Calculated properties

Within HISS, Sb substituting for Se (SbSe) in Zn4S2SeTe (I-4, No. 82) (1 of 5 replaced) is found to have a calculated maximum gap around the Fermi energy of 1.511 eV, a calculated highest occupied to lowest unoccupied eigenvalue gap of 1.045 eV, a cell spin magnetic moment of 1 μ_B and a maximum local spin moment of 0.283 μ_B.
Sc2Cu2Bi (P4/mbm) was studied in r2SCAN+SOC, where its N(E) within ~0.4 eV of EF equals 0.502 states/eV per atom.
Within r2SCAN, As substituting for N (AsN) (site 2 of 3) in GaAl5N5P (R3, No. 146) (1 of 10 replaced) is found to have an a of 5.744 Å, a c lattice constant of 16.10 Å, an average of the 4 shortest interatomic distances from the doping site of 2.317 Å and a relative variation of the volume per atom of 7.147 %.
C2Sn5Pb (Pmm2, No. 25) was studied in PBEsol, where its N(E) within ~0.4 eV of EF equals 0.373 states/eV per atom.
Fe substituting for Cu in SrCuIn3 (I4mm) (1 in 5) was studied in PBEsol (remark: doubtful), where its cell spin magnetic moment equals 2.088 μ_B.
The (100) surface plane of GaAl4PAs4 (Imm2, No. 44) (slab thickness = 6.0 Å) was studied in LDA, where its electron affinity equals 5.10 eV.
WMoIrAg (Pmm2, No. 25) was studied in r2SCAN, where its V/N equals 15.5 Å³ per atom.
Within r2SCAN+SOC, a neutral Ge-site vacancy (VGe) (site 2 of 4) in CaGe2 (P-3m1, No. 164) (36-atom host supercell, Ge-rich regime) (remark: doubtful: it includes the strain energy of another functional's geometry) is found to have an energy of formation of 2.31 eV.
Re substituting for Ge (ReGe) in GeS2 (P4_2/nmc, No. 137) (1 of 8 replaced) was studied in optB88-vdW (remark: doubtful: the moment doesn't fit the electron count, so bands are partly filled on this k-mesh), where its cell spin magnetic moment equals 0.702 μ_B and its maximum local spin moment equals 0.334 μ_B.
Within vdW-DF-cx, Nb2W2Mo3 (C2/m) (remark: doubtful: it includes the strain energy of another functional's geometry) is found to have a formation energy from the elements of -0.08 eV/atom.
Within r2SCAN, the (010) surface plane of PbCdSn2Te4 (C2/m, No. 12) (slab thickness = 8.8 Å) is found to have a calculated bandgap energy of 0.65 eV.
Zn substituting for Al (ZnAl) in rhombohedral perovskite LaAlO3 (1 of 14 replaced) was studied in r2SCAN, where its cell spin magnetic moment equals 1 μ_B and its maximum local spin moment equals 0.124 μ_B.
A neutral Ga antisite on the Y site (GaY) in Y2ScGaN4 (C2/m, No. 12) (32-atom supercell, elemental reference states) was studied in r2SCAN, where its energy of formation equals 3.36 eV.
A (0001) slab of Rh (around 13 Å in thickness) was studied in r2SCAN, where its N(E) within ~0.2 eV of EF equals 1.651 states/eV per atom.
A neutral Pd vacancy (site 4 of 4) in ZrPd9Sb2 (P4/mmm) (24-atom cell, from the pure elements) was studied in MACE-MPA-0 (machine-learned potential), where its energy of formation equals 1.43 eV.
The (10-10) surface plane of LaPd2Ga (P6_3/mmc, No. 194) (slab thickness = 11.4 Å) was studied in r2SCAN, where its surface formation energy equals 1.43 J/m^2.